We ran DFT (PBEsol) on a neutral Mo vacancy (site 1 of 2) in Ta2Mo2SSe7 (space group P3m1) (36-atom cell, from the pure elements) (remark: doubtful: it includes the strain energy of another functional's geometry) and found that its E_f is 5.4 eV.

We ran DFT (PBEsol) on the (1 1 0) surface plane of WTaO4 (space group I4_1md) (4.9 Å thick film) and found that its mean nearest-neighbour distance is 1.922 Å, its film thickness t from the outermost nuclear positions is 5.156 Å and its shortest interatomic distance d_min is 1.879 Å.